{"formula": "bimolecular gas-phase abstraction step SiH3 + TiF4 → SiH3F + TiF3", "xc": "PW6B95-D3(BJ)//ωB97X-D3(BJ)", "remark": "the same calculation in ωB97M-V missed its lab check on activation energies", "doublet TS enthalpy relative to isolated reactants (T = 298 K) [kJ/mol]": 16.6}
{"formula": "the gas-phase protolysis BF3 + HCl → BClF2 + HF", "xc": "r2SCAN-D4//ωB97X-D3(BJ)", "remark": "the same calculation in ωB97M-V missed its lab check on activation energies", "enthalpy of the singlet transition state relative to the separated reactants at 298 K [kJ/mol]": 93.2}